Task: estimate the DFT-HSE06 result for Pt on Mg's site in MgO (Fm-3m) (charge -1, spin 1/2, about D4h symmetry).
Answer: summed spin population Σρ(Mg) 0.00 electrons, summed spin population Σρ(O) 0.26 electrons and summed spin population Σρ(Pt) 0.75 electrons

Q: What does r2SCAN on HSE06 geometries give for the Mg–vacancy complex (Mg_Ti–Va_O) in rutile titanium dioxide (defect charge -1, electron spin 1/2, point symmetry ~C1)?
A: The summed spin population Σρ(Mg) is 0.00 electrons, the summed spin population Σρ(O) is 0.01 electrons and the summed spin population Σρ(Ti) is 0.99 electrons.

Task: estimate the PBEsol on HSE06 geometries result for the Mg–Sn complex (Mg_Si–Sn_Si) in α-quartz silica (defect charge -1, electron spin 1/2, point symmetry ~C1) (remark: HSE06, which gave the structure, may spread the hole too far).
Answer: summed spin population Σρ(Mg) -0.01 electrons, summed spin population Σρ(O) 1.00 electrons, summed spin population Σρ(Si) 0.01 electrons and summed spin population Σρ(Sn) 0.00 electrons